| Crystal | Case | Method | Remark | Result |
|---|---|---|---|---|
| β-trisilicon tetranitride | niobium at the silicon position, overall spin moment 0 μB when the defect charge is +1, 1 μB when it is 0 | DFT-HSE06 | such barriers missed their lab check, and real ones can be far lower | ΔE$_b$ for e⁻ capture (Marcus), initial charge state +1 2.18 eV; classical activation energy for hole capture at charge 0, from the CC diagram 1.27 eV; Marcus barrier for hole capture in charge state 0 1.18 eV |
| a-SiCN:H with 39 at.% H (modeled as Si$_{36}$N$_{22}$C$_{28}$H$_{54}$) | reaction Si-N + HCl → Si-Cl + H-N of one molecule with one Si-N bond, at one 1.77 Å bond picked as typical, with the attacked Si bonded to 3 N and 1 C, and the leaving N to 3 Si at angles of 118° and 122° to the bond, at the transition state | r²SCAN+rVV10 | the glass is a bond-switching model; the highest of 2 saddles | distance between the attacked Si and the leaving N 2.19 Å; distance between the attacked Si and the Cl of the molecule 2.52 Å; r(Cl_mol···H_transferred) 3.29 Å; N(leaving)–H(transferred) distance 1.03 Å |
| one Ru atom on free-standing graphene with a N-substituted C monovacancy (3 N atoms replacing the rim atoms) | - | r²SCAN+rVV10 | not checked against measurements | penetration barrier through the sheet from the landing site 3.18 eV |
| non-crystalline In–Ga–Zn oxide with [In]:[Ga]:[Zn] = 2:1:1 | O atom (bonded to 3 In; 3.24 Å from the defect) at an O vacancy (charge +2; the missing O was bonded to 2 In and 1 Ga; nearest metals In at 2.3 Å, Ga at 2.4 Å, In at 2.4 Å, In at 2.7 Å and Ga at 3.5 Å) | LAK on r²SCAN geometries | such values missed their lab check; a learned potential made the glass; includes a lasting rearrangement of the glass | ¹⁷O NMR quadrupolar coupling parameter C_Q 3.26 MHz |
| wurtzite AlN doped with 8.33% Gd on the cation sites | zero stress, one Al$_{44}$Gd$_4$N$_{48}$ special quasirandom structure (SQS) | DFT-HSE06 | the same calculation in r2SCAN+rVV10 missed its lab check | electromechanical coupling factor kt² 8.2 % |
| gaseous InHMeCl | name: chlorohydrido(methyl)indium | binary-encounter-Bethe (BEB) theory on Hartree-Fock orbitals with an ωB97M-V threshold | not checked against measurements | total electron-impact ionization cross section at 100 eV 10.2 Å²; total electron-impact ionization cross section at 200 eV 8.14 Å²; total electron-impact ionization cross section at 500 eV 4.87 Å²; total electron-impact ionization cross section at 1000 eV 2.99 Å² |
| pre-reaction complex of the gas-phase ligand exchange TaF$_5$ + SiH(CH$_3$)$_3$ → TaHF$_4$ + SiF(CH$_3$)$_3$ | 2S+1 = 1 | ωB97X-D3(BJ) | - | distance between the Ta and F atoms whose bond is broken in the reaction 1.89 Å; tantalum-fluorine bond order from Mayer analysis for the bond that the reaction breaks 0.97; distance between the Si and H atoms whose bond is broken in the reaction 1.53 Å; silicon-hydrogen bond order from Mayer analysis for the bond that the reaction breaks 0.65; Ta–H separation for the bond created by the reaction 2.04 Å; Mayer bond order of the Ta–H bond formed in the reaction 0.27 |
| *CH$_3$CO → *CH$_3$C + *O over Mo(110) | - | RPBE//rev-vdW-DF2 | - | forward activation barrier from the adsorbed reactant 0.23 eV |
| 4H-carborundum | magnesium at the carbon position, 4H polytype, quasi-cubic (k) C site, charge +2, 2 unpaired electrons, Mg relaxed off the site, no free-carrier scattering, 1e20 defects/cm³, 300 K, relaxation-time approximation | r²SCAN + T-matrix and Boltzmann transport | this method missed its lab check on dopants that give free carriers; the defect's scattering is probably a little low; leaves out scattering by the defect's spin or reorientation; may not be converged in the phonon mesh | vibrational frequency below which modes carry 50% of the phonon heat flux 2.4 THz; mean free path below which phonons carry 50% of the heat 1700 nm |
| gas-phase dissociative ionization e⁻ + SiH2(SMe) → SiH2⁺ + SMe + 2 e⁻ | - | ωB97M-V//ωB97X-D3(BJ) | not checked against measurements | thermochemical reaction threshold ΔE(0 K) 11.65 eV |
| a-LaAlO$_3$ | reaction La-O + H2O → La-OH + H-O of one molecule with one La-O bond, for cleavage of one typical La–O bond of length 2.67 Å, La center bound to 7 O, departing O bound to 1 Al and 3 La, angles at O of 100°, 102° and 103° to the bond | rev-vdW-DF2 on r²SCAN+rVV10 geometries | the same calculation in r2SCAN+rVV10 missed its lab check on reaction energies; a learned potential made the glass; other bonds change too; the search is unsure in glasses with a metal; the molecule falls apart with no barrier; includes a lasting rearrangement of the glass | energy of the product minus that of the free molecule plus the empty glass -0.23 eV |
| bixbyite yttrium sesquioxide | manganese at the yttrium position, lowest-energy configuration for each charge state | DFT-HSE06 | not checked against measurements | V$_{rel}$ (q = -1, E$_F$ = VBM) -2.5 Å³; V$_{rel}$ (q = -1, E$_F$ = CBM) -7.2 Å³ |